First-principles data

[r2SCAN+SOC] ZnCdSeS (P3m1, No. 156) (remark: The undoped crystal's own electrons and holes change the coefficient by 10 μV/K or more up to 10¹⁸ per cm³ at 900 K, and the second set's often at heavier doping and lower temperature too. Those values hang on the gap, and on giving electrons and holes the same relaxation time. r2SCAN usually makes a gap too narrow. HSE06 gives these bands a gap of 1.53 eV): intrinsic carrier concentration at 600 K = 7.5e+14 cm^-3, intrinsic carrier concentration at 900 K = 4.5e+16 cm^-3
[r2SCAN+SOC] CuSbF₆ (Fm3̄m, No. 225) (remark: The undoped crystal's own electrons and holes change the coefficient by 10 μV/K or more up to 10²¹ per cm³ at 300 K, up to 10²¹ at 600 K and up to 10²¹ at 900 K, and the second set's often at heavier doping and lower temperature too. Those values, of which some even have their sign reversed, hang on the overlap, and on giving electrons and holes the same relaxation time. r2SCAN can close a real gap. HSE06 gives these bands a gap of 0.42 eV): intrinsic carrier concentration at 300 K = 2.7e+20 cm^-3, intrinsic carrier concentration at 600 K = 4.1e+20 cm^-3, intrinsic carrier concentration at 900 K = 5.6e+20 cm^-3
[HSE06+SOC] YN (P6₃/mmc, No. 194): intrinsic carrier concentration at 900 K = 1.3e+15 cm^-3
[HSE06+SOC] TaO₂ (I4₁/a, No. 88): intrinsic carrier concentration at 900 K = 2.6e+17 cm^-3
[r2SCAN+SOC] AuSiP (R3m, No. 160) (remark: The undoped crystal's own electrons and holes change the coefficient by 10 μV/K or more up to 10¹⁹ per cm³ at 900 K, and the second set's often at heavier doping and lower temperature too. Those values hang on the gap, and on giving electrons and holes the same relaxation time. r2SCAN usually makes a gap too narrow. HSE06 gives these bands a gap of 1.34 eV): intrinsic carrier concentration at 600 K = 8.5e+15 cm^-3, intrinsic carrier concentration at 900 K = 4.2e+17 cm^-3
[HSE06+SOC] MgIn2Te2Se2 (C2): intrinsic carrier concentration at 900 K = 4.5e+14 cm^-3
[HSE06+SOC] BiTe₂ (C2/m, No. 12): intrinsic carrier concentration at 300 K = 1.7e+17 cm^-3, intrinsic carrier concentration at 600 K = 3.1e+18 cm^-3, intrinsic carrier concentration at 900 K = 1.5e+19 cm^-3
[HSE06+SOC] Bi₂CaSe₄ (R3̄m, No. 166): intrinsic carrier concentration at 300 K = 5.6e+13 cm^-3, intrinsic carrier concentration at 600 K = 5.8e+16 cm^-3, intrinsic carrier concentration at 900 K = 8.8e+17 cm^-3
[HSE06+SOC] GaGeAsSe (P3m1, No. 156): intrinsic carrier concentration at 600 K = 9.6e+14 cm^-3, intrinsic carrier concentration at 900 K = 7e+16 cm^-3
[HSE06+SOC] beta-WP₂: intrinsic carrier concentration at 300 K = 9.8e+20 cm^-3, intrinsic carrier concentration at 600 K = 9.9e+20 cm^-3, intrinsic carrier concentration at 900 K = 1e+21 cm^-3
[HSE06+SOC] Sn₂P₂Se₆ (P2₁/c, No. 14): intrinsic carrier concentration at 900 K = 5.7e+15 cm^-3
[r2SCAN+SOC] Ag₆SrF₈ (R3̄, No. 148) (remark: The undoped crystal's own electrons and holes change the coefficient by 10 μV/K or more up to 10¹⁸ per cm³ at 600 K and up to 10¹⁹ at 900 K, and the second set's often at heavier doping and lower temperature too. Those values, of which some even have their sign reversed, hang on the gap, and on giving electrons and holes the same relaxation time. r2SCAN usually makes a gap too narrow. HSE06 gives these bands a gap of 2.39 eV; The holes are so heavy that they may hop rather than move in bands, which the calculation assumes): intrinsic carrier concentration at 900 K = 5.2e+17 cm^-3
[r2SCAN+SOC] InMgSm (P6̄2m, No. 189) (remark: The undoped crystal's own electrons and holes change the coefficient by 10 μV/K or more up to 10²⁰ per cm³ at 300 K, up to 10²¹ at 600 K and up to 10²¹ at 900 K, and the second set's often at heavier doping and lower temperature too. Those values, of which some even have their sign reversed, hang on the overlap, and on giving electrons and holes the same relaxation time. r2SCAN can close a real gap. In the DFT code and without spin-orbit coupling, HSE06 gives these bands no gap): intrinsic carrier concentration at 300 K = 2.4e+20 cm^-3, intrinsic carrier concentration at 600 K = 2.9e+20 cm^-3, intrinsic carrier concentration at 900 K = 3.9e+20 cm^-3
[HSE06+SOC] AgNa₂As (Cmcm, No. 63): intrinsic carrier concentration at 600 K = 4e+14 cm^-3, intrinsic carrier concentration at 900 K = 4.8e+16 cm^-3
[r2SCAN+SOC] half-Heusler RhTiSb (remark: The undoped crystal's own electrons and holes change the coefficient by 10 μV/K or more up to 10¹⁹ per cm³ at 900 K, and the second set's often at heavier doping and lower temperature too. Those values hang on the gap, and on giving electrons and holes the same relaxation time): intrinsic carrier concentration at 600 K = 3.4e+16 cm^-3, intrinsic carrier concentration at 900 K = 1.5e+18 cm^-3
[r2SCAN+SOC] SnMg₂GeP₄ (I4̄, No. 82): intrinsic carrier concentration at 900 K = 1.6e+15 cm^-3
[r2SCAN+SOC] AlCoMnTa (F4̄3m, No. 216) (remark: The undoped crystal's own electrons and holes change the coefficient by 10 μV/K or more up to 10¹⁹ per cm³ at 600 K and up to 10²⁰ at 900 K, and the second set's often at heavier doping and lower temperature too. Those values hang on the gap, and on giving electrons and holes the same relaxation time. HSE06 gives these bands a gap of 1.33 eV): intrinsic carrier concentration at 300 K = 1.9e+16 cm^-3, intrinsic carrier concentration at 600 K = 5.5e+18 cm^-3, intrinsic carrier concentration at 900 K = 5.7e+19 cm^-3
[r2SCAN+SOC] Ta2Pt3S8 (Pbam) (remark: The undoped crystal's own electrons and holes change the coefficient by 10 μV/K or more up to 10¹⁸ per cm³ at 600 K and up to 10¹⁹ at 900 K, and the second set's often at heavier doping and lower temperature too. Those values, of which some even have their sign reversed, hang on the gap, and on giving electrons and holes the same relaxation time. r2SCAN usually makes a gap too narrow. HSE06 gives these bands a gap of 1.15 eV): intrinsic carrier concentration at 600 K = 6.1e+16 cm^-3, intrinsic carrier concentration at 900 K = 1.7e+18 cm^-3
[r2SCAN+SOC] Cd₂TeS (I4̄2d, No. 122): intrinsic carrier concentration at 600 K = 3e+14 cm^-3, intrinsic carrier concentration at 900 K = 2.4e+16 cm^-3
[r2SCAN+SOC] Ag2BiO3 (Pnn2) (remark: The undoped crystal's own electrons and holes change the coefficient by 10 μV/K or more up to 10¹⁹ per cm³ at 900 K, and the second set's often at heavier doping and lower temperature too. Those values hang on the gap, and on giving electrons and holes the same relaxation time. r2SCAN usually makes a gap too narrow. HSE06 gives these bands a gap of 1.50 eV): intrinsic carrier concentration at 600 K = 4e+16 cm^-3, intrinsic carrier concentration at 900 K = 1.7e+18 cm^-3
[HSE06+SOC] BaSi (Cmcm, No. 63): intrinsic carrier concentration at 300 K = 3e+20 cm^-3, intrinsic carrier concentration at 600 K = 3.5e+20 cm^-3, intrinsic carrier concentration at 900 K = 4.3e+20 cm^-3
[HSE06+SOC] Ca₃Te₂S (P3̄m1, No. 164): intrinsic carrier concentration at 900 K = 4.6e+14 cm^-3
[r2SCAN+SOC] GaInCu₂Te₂Se₂ (C2, No. 5) (remark: The undoped crystal's own electrons and holes change the coefficient by 10 μV/K or more up to 10¹⁹ per cm³ at 600 K and up to 10¹⁹ at 900 K, and the second set's often at heavier doping and lower temperature too. Those values, of which some even have their sign reversed, hang on the gap, and on giving electrons and holes the same relaxation time. r2SCAN usually makes a gap too narrow. HSE06 gives these bands a gap of 0.84 eV): intrinsic carrier concentration at 300 K = 1.1e+16 cm^-3, intrinsic carrier concentration at 600 K = 5.5e+17 cm^-3, intrinsic carrier concentration at 900 K = 3.1e+18 cm^-3
[r2SCAN+SOC] TeSe2 (R-3m) (remark: The undoped crystal's own electrons and holes change the coefficient by 10 μV/K or more up to 10¹⁹ per cm³ at 300 K, up to 10²⁰ at 600 K and up to 10²⁰ at 900 K, and the second set's often at heavier doping and lower temperature too. Those values, of which some even have their sign reversed, hang on the gap, and on giving electrons and holes the same relaxation time. r2SCAN usually makes a gap too narrow. HSE06 gives these bands a gap of 0.32 eV): intrinsic carrier concentration at 300 K = 5.3e+17 cm^-3, intrinsic carrier concentration at 600 K = 6.7e+18 cm^-3, intrinsic carrier concentration at 900 K = 2.3e+19 cm^-3